Q: What does PBE0-D3(BJ)/SMD//B3LYP-D4 give for water attack on cluster-modeled GeO2 (Ge(OH)F2-OGe(OH)3) with Ge-O bond rupture in aqueous solution (3 further explicit waters, in pure water, associative path) (remark: this method missed its lab check; the change with temperature is unreliable)?
A: The log10 of the per-bond transition state theory rate in s⁻¹ at 80 °C in pure H2O is 8.7 and the log10 of the per-bond transition state theory rate in s⁻¹ at 160 °C in pure H2O is 8.2.

Task: estimate the PBE0-D3(BJ)/SMD//B3LYP-D4 result for the oxidation of the Si–Si bond in the silicon cluster model Si(OH)F2-SiH3 by HO2⁻ in aqueous solution (3 further explicit waters, etchant at 1 mol/L, multistep oxidation) (remark: this method missed its lab check; the change with temperature is unreliable).
Answer: log10 of the Eyring rate constant per bond (s⁻¹) at 80 °C and 1 M etchant 7.7

Q: What does r²SCAN-D4/SMD//B3LYP-D4 give for acid hydrolysis of the Si–C bond in the SiCN cluster model Si(NH2)3-CH2SiH3 by aqueous H3O⁺ (3 further explicit waters, etchant at 1 mol/L, associative path) (remark: this method missed its lab check; the change with temperature is unreliable; probably overstates the barrier, as another protonated group would leave first)?
A: The log10 of the Eyring rate constant per bond (s⁻¹) at 80 °C and 1 M etchant is -6.0 and the log10 of the Eyring rate constant per bond (s⁻¹) at 160 °C and 1 M etchant is -2.5.

Task: estimate the LC-ωPBE-D3(BJ)/SMD//B3LYP-D4 result for the Si-N cleavage reaction in the SiN_x wet etch by aqueous HCl (model cluster Si(NH2)2(OH)-NHSiH3) (3 further explicit waters, etchant at 1 mol/L, its parts already together, associative path) (remark: this method missed its lab check; the change with temperature is unreliable; probably overstates the barrier, as another protonated group would leave first; ωB97M-V's Si-N barriers are far below those from measured etch rates).
Answer: log10 of the pseudo-first-order Eyring rate constant per bond in s⁻¹ at 80 °C and 1 mol/L preassociated etchant -2.7

Task: estimate the LC-ωPBE-D3(BJ)/SMD//B3LYP-D4 result for the aqueous oxidation of the Si-Si bond of Si(SiH3)F2-SiH3 (a cluster model of silicon) by H2O2 with F⁻ (3 further explicit waters, etchant at 1 mol/L, its parts already together, multistep oxidation) (remark: this method missed its lab check; the change with temperature is unreliable).
Answer: log10 of the pseudo-first-order Eyring rate constant per bond in s⁻¹ at 80 °C and 1 mol/L preassociated etchant 3.0

Q: What does ωB97M-V/C-PCM//B3LYP-D4 give for the aqueous cleavage of the Ge-O bond of Ge(OH)3-OSi(OH)3 (a cluster model of SiGe's oxide) by HF (3 further explicit waters, etchant at 1 mol/L, associative path) (remark: this method missed its lab check; the change with temperature is unreliable)?
A: The log10 of the Eyring rate constant per bond (s⁻¹) at 80 °C and 1 M etchant is 6.5.

Q: What does ωB97M-V/C-PCM//B3LYP-D4 give for the Si-N cleavage reaction in the SiN_x wet etch by aqueous H3PO4 (model cluster SiF3-N(SiH3)2) (3 further explicit waters, etchant at 1 mol/L, associative path) (remark: this method missed its lab check; the change with temperature is unreliable; ωB97M-V's Si-N barriers are far below those from measured etch rates)?
A: The log10 of the Eyring rate constant per bond (s⁻¹) at 80 °C and 1 M etchant is 4.0 and the log10 of the Eyring rate constant per bond (s⁻¹) at 160 °C and 1 M etchant is 3.5.

Task: estimate the DLPNO-CCSD(T)/CBS//B3LYP-D4 plus ωB97M-V/SMD solvation result for the aqueous cleavage of the Si-Si bond of Si(SiH3)(PH2)(OH)-SiH3 (a cluster model of silicon with phosphorus) by HF (3 further explicit waters, etchant at 1 mol/L, associative path) (remark: this method missed its lab check; the change with temperature is unreliable).
Answer: log10 of the Eyring rate constant per bond (s⁻¹) at 80 °C and 1 M etchant -4.1

Q: What does LC-ωPBE-D3(BJ)/SMD//B3LYP-D4 give for the oxidation of the Ge–Si bond in the SiGe cluster model Ge(SiH3)3-SiH3 by HO2⁻ in water (3 further explicit waters, etchant at 1 mol/L, multistep oxidation) (remark: this method missed its lab check; the change with temperature is unreliable; the vibrations don't confirm a saddle; a lower path may exist; ωB97M-V's barriers for Ge and SiGe are far above those from measured etch rates)?
A: The log10 of the Eyring rate constant per bond (s⁻¹) at 80 °C and 1 M etchant is 1.4.

Q: What does LC-ωPBE-D3(BJ)/SMD//B3LYP-D4 give for the aqueous cleavage of the Si-O bond of Si(OSiH3)2(CH3)-OSiH3 (a cluster model of a low-k organosilicate) by HF with acetic acid (3 further explicit waters, etchant at 1 mol/L, its parts already together, associative path) (remark: this method missed its lab check; the change with temperature is unreliable)?
A: The log10 of the pseudo-first-order Eyring rate constant per bond in s⁻¹ at 80 °C and 1 mol/L preassociated etchant is 0.2.

Task: estimate the r²SCAN-D4/SMD//B3LYP-D4 result for NH3-assisted hydrolysis of the Si–Ge bond in the SiGe cluster model SiH2(GeH3)-GeH3 in aqueous solution (3 further explicit waters, etchant at 1 mol/L, direct path with no adduct) (remark: this method missed its lab check; the change with temperature is unreliable; ωB97M-V's barriers for Ge and SiGe are far above those from measured etch rates).
Answer: log10 of the Eyring rate constant per bond (s⁻¹) at 80 °C and 1 M etchant 1.0

Task: estimate the PBE0-D3(BJ)/SMD//B3LYP-D4 result for the aqueous cleavage of the Si-O bond of Si(OH)2F-OSi(OH)3 (a cluster model of SiO2) by acid hydrolysis with H3O⁺ (3 further explicit waters, etchant at 1 mol/L, associative path) (remark: this method missed its lab check; the change with temperature is unreliable; probably too high, as the hydronium must stay beside the bond).
Answer: log10 of the Eyring rate constant per bond (s⁻¹) at 80 °C and 1 M etchant -0.3 and log10 of the Eyring rate constant per bond (s⁻¹) at 160 °C and 1 M etchant -0.1

Q: What does PBE0-D3(BJ)/SMD//B3LYP-D4 give for the aqueous cleavage of the Si-C bond of Si(OH)3-CH=CH2 (a cluster model of a low-k film, as made or after a plasma) by HF2⁻ (3 further explicit waters, etchant at 1 mol/L, associative path) (remark: this method missed its lab check; the change with temperature is unreliable)?
A: The log10 of the Eyring rate constant per bond (s⁻¹) at 80 °C and 1 M etchant is -6.4.

Task: estimate the r²SCAN-D4/SMD//B3LYP-D4 result for the aqueous cleavage of the Nb-N bond of NbO(OH)2-NHNbO(OH)2 (a cluster model of the oxidised surface of a nitride of Nb) by HF2⁻ (3 further explicit waters, etchant at 1 mol/L, a path on which the metal first binds the new group) (remark: this method missed its lab check; the change with temperature is unreliable; the metal has fewer neighbors than in many solids, so may react far more easily than its film; the metal may hold too few waters; ωB97M-V's barriers on metals are below measured ones; forms with a further bridge, which can be much lower, were left out).
Answer: log10 of the Eyring rate constant per bond (s⁻¹) at 80 °C and 1 M etchant 8.5

Task: estimate the r²SCAN-D4/SMD//B3LYP-D4 result for Si-Si bond oxidation by H2O2 in water (silicon cluster model Si(OH)3-SiH3) (no further explicit waters, etchant at 1 mol/L, multistep oxidation) (remark: this method missed its lab check; the change with temperature is unreliable).
Answer: log10 of the Eyring rate constant per bond (s⁻¹) at 80 °C and 1 M etchant -5.0

Q: What does r²SCAN-D4/SMD//B3LYP-D4 give for Si–Sn bond cleavage in SiH2(OH)-SnH3 (a cluster model of SiGeSn) by F⁻ in aqueous solution (3 further explicit waters, etchant at 1 mol/L, direct path with no adduct) (remark: this method missed its lab check; the change with temperature is unreliable; a lower path may exist)?
A: The log10 of the Eyring rate constant per bond (s⁻¹) at 80 °C and 1 M etchant is 4.9.